First-principles data

HSE gives Ba2LaO3F (P4/nmm) a calculated smallest direct gap of 3.923 eV and a hole mass (harmonic mean over directions) of 1.108 m_e.